First-principles data

Compound	Symmetry	Method	Result
monoclinic YTa₃N₆	P2₁/m	r²SCAN	ΔHf -1.38 eV/atom
tetragonal YSbTe₄	P4mm	optB86b-vdW	mean atomic volume 31.4 A^3/atom
orthorhombic ordered Cd₀.₅Zn₀.₅Sb	Pca2₁	HSE06	computed lowest direct bandgap 0.56 eV
rhombohedral Sc₂MgTiB₄N₂	R3̄m	r²SCAN	modulus of elasticity in shear 138 GPa; E-modulus 332 GPa